Simulation summary

Q: What does DFT-PBEsol give for BaCrS3 (P63/mmc)?
A: The near-Fermi-level density of states (DOS, window half-width ≈ 0.4 eV) is 0.602 states/eV per atom, the degree of spin polarisation around EF is 53.78 % and the maximum local spin moment is 1.706 μ_B.

Task: estimate the DFT-HSE06 result for Fe_In (site 1 of 3) in In3BAs2Sb2 (P1) (on 1 of 12 sublattice sites) (remark: doubtful: it includes the strain energy of another functional's geometry).
Answer: ΔE_sub 0.7 eV

Q: What does WC give for the CrIr(101) surface (P4/mmm) (film thickness 6.4 Å) (remark: doubtful)?
A: The net spin moment is 0.3 μ_B/atom.

Q: What does DFT (LDA) give for In_Mg in BaMgAl3 (I-4m2) (on 1 of 9 sublattice sites) (remark: doubtful: it includes the strain energy of another functional's geometry)?
A: The ΔE_sub is -0.5 eV.

Task: estimate the DFT-HSE06 result for the ordered Cd0.2Hg0.8Se0.6Te0.4(100) surface (Imm2) (film thickness 4.5 Å).
Answer: calculated lowest direct bandgap 1.837 eV

Task: estimate the DFT-HSE06 result for Li_Si in AlB2-type YSi2 (on 1 of 16 sublattice sites).
Answer: near-Fermi-level density of states (DOS, window half-width ≈ 0.4 eV) 0.401 states/eV per atom

Q: What does CAM-B3LYP give for In_Ga in ordered Ga0.25Al0.75Sb (Pm) (on 1 of 4 sublattice sites)?
A: The calculated maximum bandgap in the neighbourhood of the Fermi energy is 3.512 eV and the calculated HOMO-LUMO energy gap ΔEHL is 3.512 eV.

Task: estimate the HSE12s result for a slab model of the (101) surface of EuAgSeF (around 11 angstroms thick, outermost selenium swapped out for tellurium).
Answer: net spin moment 1.8 μ_B/atom

Q: What does DFT-HSE06 give for the ordered Hg0.2Zn0.8S0.8Se0.2(100) surface (Imm2) (film thickness 5.8 Å)?
A: The calculated bandgap is 2.6 eV.

Q: What does DFT-r2SCAN give for ScFeCo2Sb2 (Pmn21)?
A: The bulk elastic modulus is 121 GPa.

Q: What does DFT-HSE06 give for V_Ir[0] in IrCuAl2 (Cmme) (32-atom host supercell)?
A: The near-Fermi-level density of states (DOS, window half-width ≈ 0.4 eV) is 0.157 states/eV per atom.

Task: estimate the DFT-PBEsol result for Ni_Si in ordered Ti5Ge1.5Si1.5 (P-62m) (on 1 of 6 sublattice sites).
Answer: ΔE_sub 1.8 eV

Task: estimate the rVV10 result for Hf3Ta2Se10 (C2/m).
Answer: formation enthalpy -1.0 eV atom⁻¹

Q: What does DFT-HSE06 give for the ordered Mg0.2Cd0.4Zn0.4S(010) surface (Cm) (film thickness 5.9 Å)?
A: The surface energy σ is 0.5 J m-2.

Task: estimate the DFT-HSE06 result for Fe substituting for Mo in a sheet of ZnMoF6 (1 in 4).
Answer: M_tot per cell 10 μ_B and maximum local spin moment 4.279 μ_B

Task: estimate the DFT-HSE06 result for the TlCoCl3(10-10) surface (P63/mmc) (film thickness 5.9 Å).
Answer: net spin moment 0.6 μ_B/atom

Task: estimate the SOGGA result for Ga_Pt (next to 4 Al and 8 Pt) in ScPt6Al (P4/mmm) (on 1 of 24 sublattice sites).
Answer: near-Fermi-level density of states (DOS, window half-width ≈ 0.4 eV) 0.447 states/eV per atom

Task: estimate the HISS result for a freestanding sheet of Bi2OS2.
Answer: EA 3.1 eV

Task: estimate the DFT-HSE06 result for Ge_Si (next to 9 Si, 4 Ti and 1 W) in Ti3WSi8 (C222) (on 1 of 16 sublattice sites).
Answer: near-Fermi-level density of states (DOS, window half-width ≈ 0.4 eV) 0.268 states/eV per atom

Q: What does r2SCAN-L give for TaPd (P4/mmm)?
A: The near-Fermi-level density of states (DOS, window half-width ≈ 0.2 eV) is 0.773 states/eV per atom and the average Fermi velocity is 5.239 10⁵ m/s.

Task: estimate the r2SCAN+D3(BJ)-ATM result for Cu_Pd[0] in PdCuGaO4 (Imma) (relative to the pure elements, supercell of 28 atoms) (remark: doubtful: it includes the strain energy of another functional's geometry).
Answer: defect formation enthalpy ΔHf -0.3 eV

Q: What does r2SCAN+D3(BJ)-ATM give for Cd_Zn (next to 3 In and 6 La) in LaZnIn (P31m) (on 1 of 9 sublattice sites)?
A: The near-Fermi-level density of states (DOS, window half-width ≈ 0.4 eV) is 0.623 states/eV per atom.

Q: What does optB88-vdW give for V_O[0] (site 1 of 3) in BaMnO3 (R3m) (relative to the pure elements, supercell of 30 atoms) (remark: doubtful: it includes the strain energy of another functional's geometry)?
A: The defect formation enthalpy ΔHf is 3.9 eV.

Task: estimate the DFT-PBEsol result for the (010) surface of CuSbTe (Pnma) (8.6 Å film).
Answer: E_vac − EF 4.7 eV